{"formula": "freestanding HfO₂ membrane with (010) faces and 6 cation layers, derived from the polar oIII polymorph (Pca2_1)", "case": "polar axis c, 2×1 cell, bare, doped with 2 Al for Hf and 1 O vacancy per 53 Å² cell, dopants in the second cation layer at the face with the higher vacuum level before doping", "xc": "one-shot HSE06 on r²SCAN+rVV10 orbitals and geometries", "remark": "the same calculation in r2SCAN+rVV10 missed its lab check; the doped film is only metastable with the dopants in the middle", "energy of segregation from the centre of the film (negative if exothermic) [eV per Al]": -0.135}